GeTe (R3m), (11-20) surface, polar rhombohedral structure, 16.8 Å slab, with a stepped cut in a cell of 6.08 × 8.81 Å at 94°, for the outermost Te atom | DFT (r2SCAN) | Bader charge: -0.43 e | shortest tellurium-germanium distance: 2.72 Å
bare Ru(0001) surface, surface Ru atom (bonded to H and 9 Ru; level with the adsorbate-free surface's top heavy atom; one of 2 alike) beside intact adsorbed SiMe3(NHSiMe3), adsorbed at a surface density of 0.99 × 10¹⁴ per cm² | RPBE ΔSCF on r2SCAN+rVV10 geometries (remark: its lab check passed, but had no case like this; at best metastable, as a reacted form is lower) | Fermi-referenced Ru 3d5/2 XPS binding energy calibrated to a single measured peak: 279.69 eV | ruthenium 3d5/2 core-electron binding energy shift (ΔCEBE) from the same level in the substrate: -0.30 eV
reaction Rh(cyclo[CH2CHCHCHCHCH])(MeCp)* → Rh(MeCp)* + cyclo[CH2CHCHCHCHCH]* on Rh(111) | r2SCAN+rVV10//rev-vdW-DF2 (remark: this method puts whole depositions too far uphill; the slab's lower magnetic state isn't used) | Δ_rE for separately adsorbed species: -0.38 eV
gas-phase dissociation ZnCl(hmds) → Zn(hmds) + Cl, hmds: bis(trimethylsilyl)amido | PBE0-D3(BJ)//ωB97X-D3(BJ) (remark: not checked against measurements) | energy required to break the bond at T = 0 K: 4.58 eV
amorphous mixed oxide of indium, gallium and zinc in the atomic proportions 2:1:3, O atom (bonded to 2 In and 1 Ga; 2.88 Å from the defect) at an O vacancy holding one H (charge +1; as H on metal; the missing O was bonded to 1 In, 1 Ga and 2 Zn; nearest metals Ga at 1.8 Å, Zn at 2.0 Å, Zn at 2.4 Å, In at 2.6 Å and Zn at 3.5 Å) | DFT (r2SCAN) (remark: such values missed their lab check; a learned potential made the glass) | C_Q(¹⁷O): 4.67 MHz | EFG asymmetry parameter η: 0.36
Cu (Fm-3m), free-standing 0.76 nm thick (110) film, 6 atomic layers, with 5.5 O atoms/nm² adsorbed in an ordered layer on the top face, 300 K, current along [1-10], by projection on atomic spheres | DFT (r2SCAN) | fraction of the ballistic conductance carried by layer 6 from the top: 15.1 %
InAs:Si (F-43m, N_Si = 6.6×10²⁰ cm⁻³, 3.7% of In sites), periodic dopant array, charge state q = 0, cell fixed to the undoped r2SCAN+rVV10 lattice, no SOC | LAK on r2SCAN geometries (remark: not checked against measurements) | electron Fermi energy (E_F − E_c) from the unperturbed host band structure at the same carrier concentration: 1.214 eV | rigid-band density of states at the Fermi level of the undoped host at the same electron concentration: 3.6e+21 per eV per cm³
wurtzite-structure AlN with 6.25% cation-site occupancy by silicon and 2.08% charge-compensating metal-site vacancies, (0001) film, equibiaxial strain +1%, one SQS realization (Al44Si3N48), single polarization domain | DFT (LDA) (remark: not checked against measurements) | e33 piezoelectric coefficient: 1.86 C/m² | e31 piezoelectric coefficient: -0.59 C/m² | e15 piezoelectric coefficient: -0.30 C/m² | effective piezoelectric stress coefficient e31,f of a clamped film: -1.20 C/m²
clean silver (111) surface, ordered monolayer of the phosphonic acid C10H6F17O3P (R-PO(OH)2 → RPO3H* + ½ H2, R = 1H,1H,2H,2H-perfluorodecyl), areal density 2.78 nm⁻², 1-molecule supercell | BEEF-vdW on rev-vdW-DF2 geometries (remark: this kind of calculation missed its lab check; such changes were mostly too negative) | work-function modification Δϕ due to the coating: 1.09 eV
amorphous Al2O3 with 7.2 OH per nm², reaction OctSH → C8H17S* + H* (by S-H scission; OctSH = 1-octanethiol), 2.22 nm² cell | r2SCAN+rVV10 (remark: one patch of a glass that a learned potential made; the slab has a lower form) | transition-state Bader charge of the reacting O atom: -1.60 e | transition-state Bader charge of the reacting Al atom: 2.57 e | transition-state Bader charge of the reacting S atom: -0.65 e | transition-state Bader charge of the reacting H atom: 0.47 e
the gas-phase dissociative electron attachment e⁻ + CrOCl2 → CrCl2 + O⁻ | PBE0-D3(BJ)//ωB97X-D3(BJ) (remark: not checked against measurements) | thermochemical reaction threshold ΔE(0 K): 3.09 eV
gaseous TiOCl⁺, cation of: chlorooxotitanium | ωB97M-V//ωB97X-D3(BJ) | spin multiplicity of the lowest electronic state: 1